Computed values

| Crystal | Case | Method | Remark | ¹¹⁵In NQCC (C_Q) [MHz] | Quadrupolar asymmetry |
|---|---|---|---|---|---|
| a-InGaZnO$_4$ at a low density of 4.75 g/cm³ | In atom (bonded to 5 O; 3.82 Å from the defect) at an O vacancy holding one H (charge +1; as H on metal; the missing O was bonded to 2 In and 1 Ga; nearest metals Ga at 1.7 Å, In at 2.1 Å, Zn at 3.3 Å, In at 3.4 Å and In at 3.6 Å) | r²SCAN | such values missed their lab check, which had only other elements; a learned potential made the glass; includes a lasting rearrangement of the glass | -107 | 0.59 |